Relaxed structures from a DFT study of Fe on Ta's site in Ta2O5 (C2/c)

They can include metastable forms and reference structures, such as a clean host or a free molecule. Learned potentials proposed many of the starting structures, and made any amorphous part.

A periodic cell (FeO120Ta47, charge -2, atomic moments summing to 4.8 μB), relaxed in r2SCAN:
168
Lattice="-12.8228 0 -0.0563 -3.7247 7.3006 -10.7666 -3.7247 -7.3006 -10.7666" pbc="T T T"
O -17.772 -0.394 -20.931
O -7.789 0.459 -20.182
O -10.582 -0.355 -19.538
O -13.103 0.26 -18.991
O -15.973 -0.29 -18.726
O -12.084 -2.095 -18.182
O -18.483 0.33 -18.164
Ta -16.691 1.227 -17.66
Ta -10.246 -1.185 -17.612
O -8.47 -0.493 -17.503
O -14.891 1.921 -17.516
Ta -6.682 -1.173 -17.439
Ta -13.124 1.23 -17.416
O -17.669 -2.096 -16.891
O -11.256 0.343 -16.854
O -17.671 2.784 -16.876
O -7.347 -2.699 -16.301
O -13.755 -0.28 -16.294
O -7.357 2.157 -16.292
O -16.667 0.27 -16.057
O -10.249 -2.17 -16.044
O -10.244 2.694 -16.022
O -12.752 -2.798 -15.501
O -6.354 -0.356 -15.459
O -12.759 2.091 -15.483
Ta -17.32 -1.225 -14.956
Ta -10.898 -3.671 -14.922
O -15.553 -1.951 -14.854
Ta -10.926 1.193 -14.908
Ta -17.339 3.63 -14.944
O -9.124 -4.378 -14.836
O -9.142 0.49 -14.818
O -15.556 2.932 -14.836
Ta -7.346 -3.66 -14.74
Ta -13.77 -1.27 -14.722
Ta -7.366 1.19 -14.729
Ta -13.787 3.652 -14.728
O -5.518 -2.781 -14.152
O -11.933 -0.351 -14.179
O -11.914 4.507 -14.173
O -5.52 2.079 -14.142
O -14.423 -4.596 -13.665
O -8.031 -2.171 -13.613
O -14.449 0.257 -13.631
O -8.026 2.698 -13.605
O -14.41 5.134 -13.607
O -17.322 -5.135 -13.381
O -10.897 -2.716 -13.351
O -17.331 -0.275 -13.372
O -17.33 4.59 -13.366
O -10.914 2.154 -13.336
O -7.008 -4.524 -12.788
O -13.41 -2.099 -12.814
O -7.021 0.34 -12.775
O -13.422 2.766 -12.801
O -7.014 5.211 -12.774
Ta -11.571 -6.066 -12.232
O -9.794 -5.359 -12.154
Ta -5.17 -3.629 -12.201
O -16.227 -2.916 -12.17
Ta -11.626 -1.241 -12.221
Ta -5.178 1.223 -12.202
O -16.223 1.928 -12.158
Ta -11.581 3.664 -12.222
Ta -5.167 6.098 -12.2
O -9.826 -0.512 -12.147
Ta -14.443 1.225 -12.067
O -9.802 4.368 -12.134
Ta -8.019 -6.061 -12.032
Ta -14.495 -3.746 -12.006
Ta -8.06 -1.204 -12.042
Ta -8.026 3.667 -12.037
Ta -14.44 6.142 -12.019
O -12.565 -4.522 -11.489
O -6.192 -2.09 -11.461
O -12.607 0.34 -11.484
O -6.189 2.773 -11.461
O -12.586 5.194 -11.503
O -15.101 -5.172 -10.999
O -15.118 4.581 -10.965
O -8.7 -2.704 -10.92
O -15.11 -0.275 -10.947
O -8.699 2.156 -10.926
O -8.693 7.031 -10.928
O -11.551 -7.028 -10.666
O -11.58 2.692 -10.654
O -5.177 -4.6 -10.638
O -11.579 -2.169 -10.647
O -5.178 0.262 -10.63
O -5.173 5.127 -10.633
O -7.701 -5.21 -10.115
O -14.09 -2.788 -10.122
O -7.688 -0.353 -10.096
O -14.096 2.08 -10.121
O -7.687 4.516 -10.094
Ta -12.3 6.093 -9.553
Ta -5.751 -6.146 -9.52
Ta -12.265 -3.708 -9.529
Ta -5.848 -1.252 -9.521
Ta -12.256 1.19 -9.546
Ta -5.848 3.631 -9.513
O -10.486 5.372 -9.473
Fe -15.114 -6.102 -9.38
O -10.473 -4.381 -9.447
Ta -8.693 -3.7 -9.36
O -4.067 -1.946 -9.425
Ta -15.108 -1.255 -9.383
O -10.478 0.484 -9.448
Ta -8.702 1.19 -9.357
O -4.072 2.92 -9.424
Ta -15.117 3.631 -9.392
Ta -8.725 6.07 -9.354
O -13.215 -5.208 -8.774
O -6.859 -2.788 -8.779
O -13.272 -0.351 -8.805
O -6.86 2.079 -8.782
O -13.273 4.508 -8.806
O -2.951 -4.597 -8.23
O -9.365 -2.173 -8.237
O -2.957 0.26 -8.215
O -9.368 2.698 -8.248
O -2.961 5.125 -8.222
O -12.248 -2.699 -7.973
O -5.847 -0.276 -7.955
O -12.258 2.155 -7.975
O -5.842 -5.144 -7.944
O -5.844 4.589 -7.945
O -8.369 -4.534 -7.409
O -14.761 -2.087 -7.443
O -8.353 0.341 -7.414
O -14.767 2.771 -7.441
Ta -12.918 -1.214 -6.862
Ta -12.93 3.669 -6.867
Ta -6.497 -3.665 -6.843
O -11.144 -0.5 -6.763
Ta -6.512 1.226 -6.835
O -11.149 4.365 -6.77
Ta -2.954 -3.672 -6.695
O -4.74 -2.937 -6.738
Ta -9.363 -1.215 -6.671
O -4.734 1.931 -6.745
Ta -9.372 3.662 -6.675
Ta -2.956 1.225 -6.647
O -7.531 -2.1 -6.095
O -13.941 0.341 -6.122
O -7.526 2.772 -6.105
O -10.033 2.148 -5.575
O -10.049 -2.703 -5.546
O -3.629 -0.273 -5.531
O -12.926 -2.165 -5.284
O -6.508 0.26 -5.269
O -12.927 2.697 -5.298
O -2.612 -2.777 -4.675
O -9.018 -0.35 -4.726
O -2.612 2.082 -4.704
Ta -7.191 -1.248 -4.152
Ta -13.594 1.193 -4.179
O -5.408 -1.946 -4.055
O -11.817 0.49 -4.087
Ta -3.632 -1.245 -3.963
Ta -10.043 1.208 -3.984
O -1.785 -0.35 -3.378
O -8.188 2.081 -3.422
O -4.285 0.26 -2.835
O -7.18 -0.275 -2.587
O -9.685 0.35 -2.052
O -12.495 -0.493 -1.413
O -2.454 0.342 -0.692

A periodic cell (FeO120Ta47, atomic moments summing to 2.8 μB), relaxed in r2SCAN with forces of up to 0.11 eV/Å left:
168
Lattice="-12.8228 0 -0.0563 -3.7247 7.3006 -10.7666 -3.7247 -7.3006 -10.7666" pbc="T T T"
O -17.843 -0.274 -20.862
O -7.617 0.569 -20.155
O -10.536 -0.342 -19.553
O -13.071 0.283 -19.003
O -15.963 -0.273 -18.722
O -18.49 0.375 -18.263
O -12.079 -2.079 -18.181
Ta -10.242 -1.183 -17.603
Ta -16.662 1.231 -17.648
O -14.883 1.948 -17.559
O -8.464 -0.479 -17.519
Ta -6.68 -1.16 -17.449
Ta -13.102 1.253 -17.436
O -17.67 -2.071 -16.904
O -11.264 0.351 -16.85
O -17.664 2.783 -16.896
O -7.344 -2.677 -16.303
O -13.776 -0.259 -16.323
O -7.354 2.155 -16.312
O -16.669 0.28 -16.07
O -10.242 -2.155 -16.033
O -10.239 2.701 -16.029
O -12.752 -2.77 -15.494
O -6.344 -0.334 -15.484
O -12.762 2.104 -15.487
Ta -17.33 -1.227 -14.952
Ta -17.33 3.632 -14.951
Ta -10.904 -3.661 -14.92
O -15.553 -1.932 -14.854
Ta -10.925 1.211 -14.906
O -9.129 -4.361 -14.83
Ta -13.775 -1.229 -14.762
O -9.146 0.503 -14.815
O -15.55 2.936 -14.847
Ta -7.349 -3.653 -14.748
Ta -7.367 1.204 -14.735
Ta -13.782 3.661 -14.733
O -5.508 -2.775 -14.151
O -11.937 -0.348 -14.16
O -5.523 2.09 -14.152
O -11.929 4.533 -14.165
O -14.45 -4.643 -13.579
O -8.022 -2.162 -13.614
O -14.437 0.264 -13.634
O -8.03 2.708 -13.614
O -14.435 5.155 -13.602
O -17.321 -5.136 -13.383
O -17.329 -0.263 -13.38
O -17.326 4.595 -13.379
O -10.92 -2.699 -13.343
O -10.926 2.179 -13.339
O -6.997 -4.516 -12.788
O -13.445 -2.115 -12.798
O -7.015 0.346 -12.786
O -13.429 2.788 -12.799
O -7.01 5.21 -12.788
Ta -11.554 -6.074 -12.239
Ta -5.167 -3.638 -12.202
Ta -11.576 -1.198 -12.226
Ta -5.176 1.239 -12.204
O -16.219 1.939 -12.164
Ta -11.593 3.69 -12.218
Ta -5.173 6.095 -12.209
O -9.781 -5.359 -12.137
O -16.199 -2.972 -12.128
O -9.806 -0.501 -12.124
Ta -14.442 1.237 -12.067
O -9.81 4.38 -12.131
Ta -7.999 -6.06 -12.031
Ta -14.408 -3.639 -12.033
Ta -8.023 -1.204 -12.042
Ta -8.034 3.673 -12.043
Ta -14.46 6.157 -12.034
O -12.604 -4.537 -11.48
O -6.179 -2.089 -11.464
O -12.597 0.344 -11.489
O -6.19 2.784 -11.463
O -12.613 5.235 -11.471
O -15.103 -0.274 -10.956
O -8.686 -2.71 -10.929
O -8.698 2.167 -10.927
O -15.113 4.63 -10.939
O -8.679 7.039 -10.927
O -15.089 -5.213 -10.801
O -11.575 -7.015 -10.659
O -11.597 -2.18 -10.66
O -11.59 2.71 -10.657
O -5.143 -4.61 -10.635
O -5.176 0.27 -10.636
O -5.168 5.143 -10.63
O -7.635 -5.215 -10.095
O -14.097 -2.799 -10.113
O -7.682 -0.348 -10.097
O -14.098 2.089 -10.127
O -7.685 4.526 -10.097
Ta -5.696 -6.135 -9.511
O -10.464 -4.384 -9.456
Ta -12.242 -3.688 -9.544
Ta -5.842 -1.234 -9.516
O -10.477 0.498 -9.453
Ta -12.254 1.203 -9.543
Ta -5.845 3.639 -9.514
O -10.485 5.403 -9.456
Ta -12.281 6.1 -9.543
Ta -8.67 -3.7 -9.371
O -4.065 -1.941 -9.424
Ta -15.114 -1.237 -9.383
Ta -8.699 1.2 -9.358
O -4.068 2.931 -9.43
Ta -15.114 3.637 -9.388
Ta -8.698 6.081 -9.357
Fe -15.016 -6.049 -9.32
O -13.298 -5.245 -8.836
O -6.849 -2.784 -8.78
O -13.266 -0.351 -8.81
O -6.86 2.089 -8.779
O -13.275 4.533 -8.806
O -2.891 -4.647 -8.261
O -9.353 -2.182 -8.245
O -2.955 0.268 -8.219
O -9.369 2.702 -8.239
O -2.972 5.132 -8.216
O -5.812 -5.14 -7.957
O -12.26 -2.725 -7.973
O -12.259 2.172 -7.977
O -5.843 -0.267 -7.948
O -5.848 4.597 -7.941
O -14.763 -2.096 -7.451
O -8.34 -4.525 -7.413
O -8.353 0.346 -7.415
O -14.767 2.785 -7.445
Ta -12.922 -1.204 -6.866
Ta -12.927 3.681 -6.865
Ta -6.494 -3.644 -6.84
O -4.717 -2.949 -6.767
O -11.143 -0.507 -6.782
Ta -6.513 1.238 -6.834
O -11.147 4.379 -6.769
Ta -2.939 -3.675 -6.695
Ta -9.363 -1.212 -6.686
O -4.736 1.943 -6.744
Ta -9.371 3.676 -6.675
Ta -2.959 1.24 -6.65
O -7.518 -2.091 -6.094
O -13.939 0.344 -6.131
O -7.53 2.784 -6.093
O -10.04 -2.692 -5.547
O -3.63 -0.263 -5.535
O -10.041 2.184 -5.54
O -12.928 -2.164 -5.294
O -6.515 0.274 -5.264
O -12.932 2.709 -5.298
O -2.62 -2.788 -4.731
O -9.022 -0.341 -4.73
O -2.613 2.092 -4.71
Ta -7.182 -1.238 -4.157
Ta -13.593 1.197 -4.185
O -5.405 -1.938 -4.064
O -11.816 0.495 -4.095
Ta -3.625 -1.239 -3.974
Ta -10.038 1.194 -3.985
O -1.785 -0.351 -3.393
O -8.199 2.097 -3.407
O -4.273 0.263 -2.833
O -7.174 -0.269 -2.583
O -9.682 0.351 -2.042
O -12.509 -0.469 -1.413
O -2.428 0.349 -0.682

A periodic cell (FeO50Ta19, charge +1, net moment 4 μB), relaxed in HSE06 with forces of up to 0.24 eV/Å left:
70
Lattice="6.4114 -7.3006 0.0282 -7.7548 -2.4335 5.341 -5.068 -7.3006 -5.3974" pbc="T T T"
Ta -0.649 -13.42 -4.126
Ta -3.613 -10.977 -3.979
O -5.253 -6.673 -3.985
Fe -3.616 -5.93 -3.815
O -1.752 -14.941 -3.36
O -1.785 -10.066 -3.373
O 2.137 -11.899 -2.823
O -4.288 -9.493 -2.83
O -0.787 -12.412 -2.594
O -7.203 -10.019 -2.591
O -0.783 -7.572 -2.588
O -3.326 -6.907 -2.09
O -3.307 -11.85 -2.035
O 3.14 -9.399 -1.99
Ta -7.857 -8.521 -1.492
Ta -1.457 -6.086 -1.481
Ta -1.418 -10.935 -1.446
O -6.092 -7.849 -1.359
O 0.33 -5.397 -1.369
Ta -4.252 -13.337 -1.256
O -6.065 -12.755 -1.329
O 0.349 -10.263 -1.339
Ta -4.279 -8.48 -1.322
Ta 2.14 -10.938 -1.238
Ta 2.117 -6.054 -1.227
O -2.502 -14.293 -0.68
O -8.885 -11.823 -0.708
O -2.461 -9.397 -0.718
O -2.454 -4.527 -0.696
O 3.981 -6.964 -0.637
O -4.952 -9.984 -0.154
O -4.954 -5.141 -0.159
O 1.459 -7.542 -0.098
O 1.471 -2.608 -0.077
O -4.98 -14.928 0.077
O -7.867 -14.346 0.08
O -1.481 -11.93 0.098
O -7.991 -9.487 0.092
O -1.481 -7.046 0.078
O -1.447 -2.169 0.133
O -3.955 -7.649 0.637
O -3.957 -2.777 0.642
O -3.962 -12.517 0.66
O -10.456 -9.933 0.675
O 2.467 -5.189 0.68
Ta -8.45 -11.015 1.224
Ta -2.105 -8.532 1.228
Ta -8.538 -6.11 1.21
Ta -2.109 -3.681 1.237
O -6.712 -11.666 1.329
O -0.324 -9.206 1.318
O -6.762 -6.802 1.289
O -0.327 -4.354 1.323
Ta -4.925 -10.921 1.406
Ta 1.452 -8.521 1.441
Ta -4.972 -6.134 1.375
O -9.627 -7.659 1.947
O -3.115 -10.079 1.981
O -3.143 -5.204 1.993
O -5.672 -4.629 2.494
O -5.61 -9.48 2.561
O 0.777 -7.095 2.644
O -2.136 -7.553 2.774
O -8.55 -5.154 2.768
O -4.632 -6.957 3.335
O -4.637 -2.124 3.34
Ta -2.795 -10.952 3.938
Ta -2.798 -6.076 3.917
O -1.018 -10.261 3.982
Ta -5.665 -3.658 4.013

A periodic cell (FeO50Ta19, net moment 3 μB), relaxed in HSE06 with forces of up to 0.25 eV/Å left:
70
Lattice="6.4114 -7.3006 0.0282 -7.7548 -2.4335 5.341 -5.068 -7.3006 -5.3974" pbc="T T T"
Ta -0.627 -13.434 -4.125
Ta -3.617 -10.98 -3.979
O -5.24 -6.71 -4.024
Fe -3.541 -6.035 -3.891
O -1.75 -14.937 -3.386
O -1.8 -10.072 -3.367
O 2.179 -11.963 -2.839
O -4.292 -9.508 -2.812
O -0.778 -12.424 -2.592
O -7.194 -10.006 -2.605
O -0.775 -7.563 -2.561
O -3.289 -6.935 -2.089
O -3.304 -11.866 -2.022
O 3.118 -9.409 -2.007
Ta -1.425 -10.936 -1.46
Ta -7.846 -8.514 -1.488
Ta -1.46 -6.083 -1.463
O 0.35 -10.287 -1.363
O -6.077 -7.818 -1.393
O 0.329 -5.393 -1.36
O -6.065 -12.748 -1.327
Ta 2.139 -10.982 -1.289
Ta -4.282 -8.473 -1.313
Ta -4.26 -13.358 -1.25
Ta 2.114 -6.052 -1.215
O -2.486 -14.281 -0.682
O -8.884 -11.82 -0.705
O -2.454 -9.393 -0.71
O -2.457 -4.526 -0.702
O 3.98 -6.961 -0.642
O -4.954 -9.971 -0.144
O 1.457 -7.544 -0.095
O -4.956 -5.131 -0.144
O 1.447 -2.676 -0.107
O -4.954 -14.958 0.042
O -7.861 -14.348 0.082
O -1.482 -11.919 0.098
O -7.87 -9.459 0.079
O -1.484 -7.035 0.092
O -1.461 -2.168 0.111
O -3.963 -2.782 0.632
O -3.98 -12.516 0.666
O -10.408 -10.007 0.655
O -3.964 -7.624 0.652
O 2.47 -5.199 0.688
Ta -8.579 -10.928 1.207
Ta -2.133 -8.531 1.241
Ta -8.543 -6.101 1.203
Ta -2.116 -3.669 1.231
O -6.784 -11.609 1.301
O -0.337 -9.191 1.321
O -6.761 -6.771 1.309
O -0.34 -4.354 1.328
Ta -5.004 -10.94 1.399
Ta 1.454 -8.541 1.437
Ta -4.98 -6.08 1.422
O -9.59 -7.673 1.928
O -3.133 -10.073 1.984
O -3.131 -5.197 1.999
O -5.612 -9.478 2.575
O 0.778 -7.094 2.64
O -5.632 -4.601 2.574
O -2.139 -7.546 2.783
O -8.558 -5.15 2.765
O -4.62 -2.101 3.337
O -4.627 -6.957 3.35
Ta -2.814 -10.948 3.916
Ta -2.802 -6.062 3.934
O -1.038 -10.251 3.994
Ta -5.674 -3.593 4.122

A periodic cell (FeO50Ta19, charge -2, net moment 5 μB), relaxed in HSE06 with forces of up to 0.31 eV/Å left:
70
Lattice="6.4114 -7.3006 0.0282 -7.7548 -2.4335 5.341 -5.068 -7.3006 -5.3974" pbc="T T T"
Ta -0.677 -13.442 -4.131
O -5.409 -6.809 -4.049
Fe -3.63 -6.083 -3.958
Ta -3.629 -11.004 -3.935
O -1.776 -14.949 -3.378
O -1.793 -10.072 -3.383
O 2.133 -11.897 -2.806
O -4.291 -9.484 -2.82
O -0.773 -12.435 -2.577
O -7.184 -9.993 -2.604
O -0.773 -7.568 -2.565
O -3.28 -11.837 -2.032
O 3.13 -9.387 -1.999
O -3.268 -6.972 -1.977
Ta -1.462 -10.983 -1.454
Ta -7.848 -8.501 -1.471
Ta -1.484 -6.07 -1.474
O -6.086 -12.672 -1.379
O 0.318 -10.271 -1.358
O -6.073 -7.82 -1.367
Ta 2.1 -10.959 -1.296
Ta -4.279 -8.477 -1.297
O 0.327 -5.406 -1.338
Ta -4.348 -13.476 -1.207
Ta 2.1 -6.058 -1.225
O -2.422 -14.254 -0.688
O -8.852 -11.842 -0.732
O -2.459 -9.397 -0.692
O 3.96 -6.958 -0.662
O -2.46 -4.519 -0.689
O -4.947 -14.883 -0.197
O -4.949 -9.974 -0.132
O 1.466 -7.577 -0.123
O -4.954 -5.121 -0.132
O 1.453 -2.704 -0.095
O -7.866 -14.341 0.082
O -1.454 -11.899 0.121
O -7.843 -9.464 0.08
O -1.461 -7.027 0.108
O -1.46 -2.167 0.103
O -10.317 -10.114 0.596
O -3.954 -12.497 0.666
O -3.961 -7.627 0.678
O 2.435 -5.206 0.671
O -3.952 -2.765 0.678
Ta -8.583 -10.942 1.209
Ta -2.121 -8.52 1.223
Ta -8.546 -6.116 1.228
Ta -2.135 -3.656 1.235
O -6.761 -11.621 1.287
O -0.338 -9.198 1.338
O -6.747 -6.763 1.322
O -0.352 -4.338 1.329
Ta -4.996 -10.955 1.403
Ta -4.981 -6.07 1.431
Ta 1.446 -8.521 1.45
O -3.128 -10.058 1.994
O -9.477 -7.614 1.996
O -3.121 -5.201 1.992
O 0.796 -7.03 2.548
O -5.624 -9.475 2.557
O -5.607 -4.61 2.583
O -2.127 -7.554 2.784
O -8.528 -5.107 2.766
O -4.625 -6.969 3.349
O -4.618 -2.097 3.345
Ta -2.797 -10.935 3.915
Ta -2.78 -6.069 3.933
O -1.016 -10.253 4.014
Ta -5.656 -3.611 4.162

A periodic cell (FeO50Ta19, charge -3, net moment 4 μB), relaxed in HSE06 with forces of up to 0.17 eV/Å left:
70
Lattice="6.4114 -7.3006 0.0282 -7.7548 -2.4335 5.341 -5.068 -7.3006 -5.3974" pbc="T T T"
Ta -0.685 -13.46 -4.137
O -5.492 -6.896 -4.026
Ta -3.636 -11.009 -3.927
Fe -3.625 -6.125 -3.929
O -1.792 -14.955 -3.363
O -1.785 -10.074 -3.398
O 2.084 -11.841 -2.794
O -4.294 -9.465 -2.826
O -0.77 -12.438 -2.567
O -7.176 -9.99 -2.6
O -0.779 -7.567 -2.574
O -3.271 -11.8 -2.057
O 3.138 -9.372 -1.999
O -3.267 -6.976 -1.928
Ta -1.46 -10.993 -1.472
Ta -7.851 -8.498 -1.469
Ta -1.498 -6.066 -1.482
O -6.094 -12.655 -1.389
O 0.303 -10.24 -1.353
Ta 2.09 -10.938 -1.292
Ta -4.279 -8.484 -1.288
O -6.075 -7.82 -1.349
O 0.322 -5.41 -1.335
Ta -4.362 -13.489 -1.194
Ta 2.091 -6.055 -1.225
O -2.413 -14.249 -0.684
O -8.831 -11.861 -0.75
O -2.462 -9.391 -0.691
O 3.951 -6.958 -0.666
O -2.463 -4.517 -0.689
O -4.954 -14.879 -0.253
O -4.947 -9.98 -0.128
O 1.468 -7.584 -0.13
O -4.957 -5.111 -0.127
O 1.446 -2.706 -0.101
O -7.862 -14.354 0.08
O -1.444 -11.886 0.119
O -7.829 -9.468 0.078
O -1.447 -7.024 0.112
O -1.462 -2.171 0.095
O -10.264 -10.182 0.558
O -3.949 -12.499 0.665
O -3.959 -7.629 0.684
O 2.397 -5.197 0.651
O -3.944 -2.754 0.713
Ta -8.575 -10.956 1.202
Ta -2.115 -8.52 1.207
Ta -8.54 -6.103 1.226
Ta -2.149 -3.649 1.237
O -6.74 -11.636 1.278
O -0.338 -9.205 1.343
O -6.741 -6.759 1.32
O -0.36 -4.329 1.326
Ta -4.99 -10.956 1.413
Ta -4.977 -6.067 1.433
Ta 1.442 -8.507 1.464
O -3.122 -10.054 1.996
O -9.424 -7.587 2.022
O -3.11 -5.207 1.986
O 0.798 -7.012 2.526
O -5.631 -9.475 2.551
O -5.592 -4.618 2.582
O -2.12 -7.561 2.777
O -8.518 -5.088 2.764
O -4.625 -6.978 3.344
O -4.621 -2.093 3.354
Ta -2.795 -10.926 3.915
Ta -2.771 -6.08 3.931
O -1.013 -10.246 4.013
Ta -5.657 -3.617 4.175

A periodic cell (FeO50Ta19, charge -1, net moment 2 μB), relaxed in HSE06 with forces of up to 0.21 eV/Å left:
70
Lattice="6.4114 -7.3006 0.0282 -7.7548 -2.4335 5.341 -5.068 -7.3006 -5.3974" pbc="T T T"
Ta -0.608 -13.448 -4.129
Ta -3.625 -11.004 -3.957
O -5.279 -6.7 -4.036
Fe -3.534 -6.006 -3.876
O -1.755 -14.949 -3.388
O -1.809 -10.078 -3.37
O 2.167 -11.939 -2.829
O -4.297 -9.507 -2.811
O -0.787 -12.437 -2.582
O -7.188 -10.006 -2.608
O -0.778 -7.566 -2.566
O -3.291 -6.928 -2.109
O -3.314 -11.885 -2.005
O 3.119 -9.397 -2.008
Ta -1.448 -10.974 -1.464
Ta -7.844 -8.513 -1.481
Ta -1.462 -6.07 -1.478
O 0.328 -10.289 -1.37
O -6.072 -7.819 -1.396
O 0.329 -5.396 -1.358
O -6.074 -12.73 -1.34
Ta 2.115 -10.973 -1.301
Ta -4.278 -8.468 -1.315
Ta -4.306 -13.438 -1.197
Ta 2.114 -6.054 -1.212
O -2.442 -14.272 -0.681
O -8.874 -11.837 -0.716
O -2.462 -9.393 -0.713
O -2.461 -4.524 -0.702
O 3.974 -6.961 -0.646
O -4.956 -9.958 -0.143
O 1.458 -7.552 -0.099
O -4.96 -5.123 -0.143
O 1.439 -2.695 -0.096
O -4.922 -14.92 0.002
O -7.87 -14.345 0.08
O -1.474 -11.909 0.116
O -7.848 -9.464 0.077
O -1.486 -7.033 0.078
O -1.464 -2.165 0.106
O -10.358 -10.058 0.618
O -3.961 -7.613 0.647
O -3.962 -2.776 0.642
O -3.965 -12.496 0.677
O 2.451 -5.201 0.682
Ta -8.603 -10.929 1.201
Ta -2.13 -8.528 1.227
Ta -8.541 -6.107 1.215
Ta -2.123 -3.667 1.228
O -6.78 -11.605 1.29
O -0.338 -9.185 1.321
O -6.754 -6.767 1.318
O -0.351 -4.355 1.325
Ta -5.014 -10.941 1.393
Ta 1.455 -8.536 1.446
Ta -4.983 -6.062 1.43
O -9.551 -7.645 1.945
O -3.131 -10.062 1.986
O -3.127 -5.198 1.994
O -5.614 -9.476 2.574
O 0.778 -7.093 2.632
O -5.619 -4.606 2.588
O -2.135 -7.547 2.774
O -8.541 -5.138 2.773
O -4.624 -6.967 3.347
O -4.613 -2.107 3.34
Ta -2.81 -10.947 3.907
Ta -2.795 -6.067 3.935
O -1.034 -10.25 3.999
Ta -5.676 -3.591 4.159

A periodic cell (FeO50Ta19, charge -1, net moment 4 μB), relaxed in HSE06 with forces of up to 0.31 eV/Å left:
70
Lattice="6.4114 -7.3006 0.0282 -7.7548 -2.4335 5.341 -5.068 -7.3006 -5.3974" pbc="T T T"
Ta -0.652 -13.451 -4.126
Ta -3.627 -10.997 -3.968
O -5.351 -6.763 -4.037
Fe -3.56 -6.036 -3.897
O -1.776 -14.944 -3.371
O -1.808 -10.086 -3.375
O 2.134 -11.862 -2.813
O -4.301 -9.502 -2.814
O -0.788 -12.428 -2.577
O -7.182 -10.004 -2.602
O -0.786 -7.563 -2.577
O -3.305 -6.923 -2.129
O -3.318 -11.877 -2.008
O 3.132 -9.372 -1.997
Ta -1.435 -10.961 -1.465
Ta -7.847 -8.519 -1.476
Ta -1.462 -6.059 -1.488
O -6.075 -7.819 -1.385
O 0.327 -5.391 -1.358
O -6.063 -12.745 -1.326
Ta 2.115 -10.94 -1.285
O 0.32 -10.254 -1.347
Ta -4.284 -8.476 -1.312
Ta -4.28 -13.402 -1.206
Ta 2.109 -6.055 -1.219
O -2.456 -14.278 -0.669
O -8.855 -11.854 -0.729
O -2.466 -9.389 -0.721
O -2.46 -4.518 -0.699
O 3.964 -6.957 -0.646
O -4.952 -9.966 -0.142
O 1.455 -7.55 -0.096
O -4.958 -5.11 -0.138
O 1.436 -2.705 -0.111
O -4.955 -14.96 -0.013
O -7.878 -14.353 0.083
O -1.47 -11.902 0.11
O -7.839 -9.473 0.079
O -1.487 -7.033 0.065
O -1.46 -2.164 0.108
O -10.316 -10.118 0.59
O -3.957 -7.615 0.636
O -3.964 -12.508 0.68
O 2.428 -5.202 0.677
O -3.955 -2.761 0.677
Ta -8.589 -10.948 1.2
Ta -2.129 -8.529 1.216
Ta -8.525 -6.097 1.224
Ta -2.124 -3.664 1.233
O -6.761 -11.623 1.288
O -0.339 -9.188 1.323
O -6.743 -6.767 1.313
O -0.351 -4.354 1.331
Ta -5.005 -10.944 1.401
Ta -4.972 -6.063 1.422
Ta 1.452 -8.533 1.452
O -3.124 -10.057 1.986
O -9.515 -7.622 1.96
O -3.114 -5.204 1.993
O -5.624 -9.477 2.566
O 0.772 -7.093 2.648
O -5.607 -4.613 2.576
O -2.127 -7.553 2.768
O -8.531 -5.12 2.776
O -4.62 -6.975 3.343
O -4.614 -2.106 3.346
Ta -2.802 -10.935 3.917
Ta -2.791 -6.082 3.934
O -1.018 -10.248 4.006
Ta -5.661 -3.605 4.147

A periodic cell (FeO50Ta19, charge +1, net moment 4 μB), relaxed in DD-RSH-CAM with forces of up to 0.32 eV/Å left:
70
Lattice="6.4114 -7.3006 0.0282 -7.7548 -2.4335 5.341 -5.068 -7.3006 -5.3974" pbc="T T T"
Ta -0.636 -13.416 -4.128
Ta -3.604 -10.96 -3.984
O -5.262 -6.666 -3.966
Fe -3.605 -5.983 -3.731
O -1.778 -10.058 -3.371
O -1.751 -14.931 -3.347
O 2.142 -11.897 -2.794
O -4.265 -9.483 -2.818
O -0.802 -12.402 -2.609
O -7.223 -10.009 -2.603
O -0.805 -7.565 -2.606
O -3.304 -11.831 -2.057
O 3.147 -9.403 -1.993
O -3.332 -6.91 -2.05
Ta -1.407 -10.935 -1.455
Ta -7.861 -8.526 -1.502
Ta -1.445 -6.09 -1.477
O 0.337 -5.428 -1.369
Ta -4.238 -13.302 -1.285
O -6.062 -12.784 -1.33
O 0.351 -10.284 -1.329
Ta -4.284 -8.498 -1.299
O -6.096 -7.887 -1.346
Ta 2.148 -10.945 -1.235
Ta 2.126 -6.057 -1.218
O -2.548 -14.318 -0.673
O -8.878 -11.835 -0.709
O -2.459 -9.406 -0.709
O -2.448 -4.535 -0.685
O 3.992 -6.973 -0.625
O -4.939 -9.986 -0.134
O 1.481 -7.532 -0.086
O -4.937 -5.133 -0.139
O 1.485 -2.591 -0.07
O -5.046 -14.895 0.045
O -7.874 -14.354 0.066
O -1.505 -11.954 0.063
O -8.015 -9.493 0.074
O -1.489 -7.056 0.067
O -1.455 -2.18 0.114
O -3.969 -12.511 0.645
O -3.957 -7.644 0.637
O -3.947 -2.761 0.649
O -10.445 -9.941 0.653
O 2.458 -5.168 0.664
Ta -8.448 -11.014 1.216
Ta -2.103 -8.53 1.22
Ta -8.556 -6.113 1.198
Ta -2.112 -3.677 1.231
O -6.71 -11.634 1.336
O -0.32 -9.171 1.319
O -6.773 -6.767 1.279
O -0.322 -4.309 1.331
Ta -4.915 -10.919 1.421
Ta 1.46 -8.512 1.442
Ta -4.975 -6.132 1.379
O -3.114 -10.074 1.985
O -9.639 -7.669 1.962
O -3.139 -5.199 1.997
O -5.657 -4.636 2.501
O -5.591 -9.486 2.58
O 0.796 -7.084 2.641
O -8.572 -5.154 2.74
O -2.148 -7.55 2.756
O -4.628 -6.963 3.331
O -4.639 -2.123 3.329
Ta -2.796 -10.96 3.931
Ta -2.799 -6.086 3.906
O -1.015 -10.305 3.972
Ta -5.653 -3.662 4.005
